compound & space group & system & method & cell volume per atom [Å³ per atom] \\
\hline
Ge2 Si3 Sn3 & P3m1, no. 156 & external pressure of 0.5 GPa & PBEsol & 25.5 \\
LaNbSe4 & I41/a & - & r2SCAN & 28.8 \\